Calculated properties

Formula  Symmetry  Method  Average volume per atom [Å³ per atom]
BaAgNiP2  I-4m2  PBEsol  19.5